When one impact of a neutral 50 eV Ar atom on Cl-exchanged α-quartz SiO2(0001) (9.7 geminal silanols per nm², 9.7 OH→Cl exchanges per nm²) (incident at 90° to the surface plane, undeflected path 1.93 Å from Cl and 0.54 Å from O, respectively 0.7 Å above and 1.4 Å below the highest host atom, depth positive below that atom, target temperature 0 K) is calculated with r2SCAN molecular dynamics (remark: one trajectory, not a mean), the kinetic energy of the projectile (at 0.8 fs) is 50.02 eV, the kinetic energy of the projectile (at 5 fs) is 49.96 eV, the kinetic energy of the projectile (at 9.2 fs) is 49.55 eV, the kinetic energy of the projectile (at 13.4 fs) is 48.11 eV, the kinetic energy of the projectile (at 17.6 fs) is 45.62 eV and the kinetic energy of the projectile (at 22 fs) is 42.92 eV.
When one impact of a neutral 15 eV Ar atom on self-supported h-BN sheet one atomic layer thick (polar angle 0°, aim 0.1 Å from highest B, trajectory clearing a top B by 0.10 Å and a top N by 1.38 Å, T_slab = 0 K, depth origin at the host's highest atom, positive downward) is calculated with r2SCAN molecular dynamics (remark: one trajectory, not a mean), the kinetic energy of the projectile (at 91.5 fs) is 0.89 eV and the kinetic energy of the projectile (at 121.1 fs) is 0.90 eV.
When one impact of a neutral 15 eV Ar atom on Cl-terminated Si0.5Ge0.5(100)-(2×1) (one Cl per dimer atom) (normal incidence, impact parameter 0.53 Å to Cl (2.0 Å above the top) and 1.22 Å to Ge (at the top), slab at 0 K, depths below the host's highest atom, negative above it) is calculated with r2SCAN molecular dynamics (remark: one trajectory, not a mean), the kinetic energy of the projectile (at 1.3 fs) is 15.01 eV, the kinetic energy of the projectile (at 8.9 fs) is 14.94 eV, the kinetic energy of the projectile (at 16.6 fs) is 14.08 eV, the kinetic energy of the projectile (at 25 fs) is 9.02 eV, the kinetic energy of the projectile (at 29.2 fs) is 5.08 eV and the kinetic energy of the projectile (at 41.7 fs) is 2.10 eV.
When one impact of a neutral 50 eV Ar atom on fluorinated monoclinic HfO2(-111), with 18.3 F per nm², after adding 6.1 HF per nm² (perpendicular incidence, aimed 0.1 Å off the highest Hf atom, path 1.11 Å from F (1.6 Å above the top) and 1.72 Å from F (1.2 Å above the top), substrate at 0 K, depths from the host's highest atom, positive downward, negative above) is calculated with r2SCAN molecular dynamics (remark: the total energy wasn't well conserved; one trajectory, not a mean), the kinetic energy of the projectile (at 0.8 fs) is 50.02 eV, the kinetic energy of the projectile (at 5 fs) is 49.87 eV, the kinetic energy of the projectile (at 9.2 fs) is 48.40 eV, the kinetic energy of the projectile (at 13.6 fs) is 41.06 eV, the kinetic energy of the projectile (at 18.5 fs) is 29.00 eV and the kinetic energy of the projectile (at 25.2 fs) is 4.42 eV.
When one impact of a neutral 25 eV Ar atom on initially bare TiN(100), after adding 8.4 Cl per nm² (incident along the normal, on a line that passes 1.36 Å from Cl 2.2 Å above the top and 1.01 Å from N 0.3 Å below the top, slab at 0 K, depths below the host's highest atom, negative above it) is calculated with r2SCAN molecular dynamics (remark: one trajectory, not a mean), the kinetic energy of the projectile (at 41 fs) is 13.68 eV, the kinetic energy of the projectile (at 50.6 fs) is 8.14 eV, the kinetic energy of the projectile (at 56.1 fs) is 3.89 eV, the kinetic energy of the projectile (at 67.5 fs) is 1.34 eV, the kinetic energy of the projectile (at 114.2 fs) is 2.11 eV and the kinetic energy of the projectile (at 153.5 fs) is 2.55 eV.
We ran r2SCAN molecular dynamics on one impact of a neutral 50 eV Kr atom on bare Si(100), with buckled dimers (p(2×2)) (incident along the normal, aimed at a point 0.1 Å from the highest Si atom, on a line that passes 0.10 Å from Si at the top and 1.82 Å from Si 1.4 Å below the top, slab at 0 K, depths below the host's highest atom, negative above it) (remark: one trajectory, not a mean) and found that its kinetic energy of the projectile (at 1.2 fs) is 49.99 eV, its kinetic energy of the projectile (at 7.3 fs) is 49.82 eV, its kinetic energy of the projectile (at 13.4 fs) is 48.90 eV, its kinetic energy of the projectile (at 19.5 fs) is 46.07 eV, its kinetic energy of the projectile (at 26.2 fs) is 30.83 eV and its kinetic energy of the projectile (at 27.6 fs) is 25.81 eV.
When one impact of a neutral 25 eV He atom on clean (100)-oriented tungsten surface (normal incidence, impact parameters 0.93 Å to top-layer W and 1.44 Å to W at depth 1.5 Å, slab at 0 K, depth measured from the topmost host atom, positive inward) is calculated with r2SCAN molecular dynamics (remark: one trajectory, not a mean), the kinetic energy of the projectile (at 0.4 fs) is 24.97 eV, the kinetic energy of the projectile (at 2.2 fs) is 24.90 eV, the kinetic energy of the projectile (at 4.1 fs) is 24.72 eV, the kinetic energy of the projectile (at 6 fs) is 23.92 eV, the kinetic energy of the projectile (at 8 fs) is 17.36 eV and the kinetic energy of the projectile (at 10.4 fs) is 18.39 eV.
When one impact of a neutral 15 eV Ar atom on pristine amorphous InGaZnO4 surface (normally incident, offset 0.1 Å from the centre of the widest interatomic gap at the top, straight-line path 1.13 Å from the O 1.8 Å below the top and 1.83 Å from the Zn 2.4 Å below the top, Ts = 0 K, at maximum projectile force) is calculated with r2SCAN molecular dynamics (remark: the total energy wasn't well conserved; one trajectory, not a mean; a learned potential made the glass), the kinetic energy of the projectile is 9.92 eV.